{"formula": "rhombohedral InGaAsSb", "sg": "No. 160", "case": "(11-20) slab, 6.5 Å thick", "xc": "GGA-PBE", "remark": "doubtful: it includes the strain energy of another functional's geometry", "surface energy [J/m2]": 0.45}
{"formula": "orthorhombic WVTiN3", "sg": "No. 38", "case": "(010) slab, 4.3 Å thick", "xc": "PET-MAD-S 1.6 (machine-learned potential)", "surface energy [J/m2]": 3.20}
{"formula": "Al3P2As", "sg": "Imm2", "case": "(100) surface, 7.8 Å film", "xc": "PET-OMAD-S (machine-learned potential)", "surface energy [J/m2]": 0.93}
{"formula": "monoclinic Ti2W3NbC6", "sg": "No. 12", "case": "(010) slab, 9.2 Å thick", "xc": "PET-OMAD-S (machine-learned potential)", "surface energy [J/m2]": 3.00}
{"formula": "orthorhombic NiZrSi2", "sg": "No. 31", "case": "(100) slab, 3.8 Å thick", "xc": "GGA-PBE", "remark": "doubtful: it includes the strain energy of another functional's geometry", "surface energy [J/m2]": 1.42}
{"formula": "trigonal HfCu2P2", "sg": "No. 164", "case": "(0001) slab, 18.3 Å thick", "xc": "WC", "remark": "doubtful: it includes the strain energy of another functional's geometry", "surface energy [J/m2]": 0.75}
{"formula": "rutile TiO2", "sg": "P42/mnm", "case": "(100) surface, 9.2 Å film", "xc": "rigid-ion Morse (force field)", "surface energy [J/m2]": 1.85, "measured": "TiO2 (rutile, P42/mnm): mean surface energy 2.2 J/m² (surface enthalpy)"}
{"formula": "bromellite (beryllia)", "case": "(11-20) slab, 10.8 Å thick", "xc": "GGA-PBE", "remark": "doubtful: it includes the strain energy of another functional's geometry", "surface energy [J/m2]": 1.77}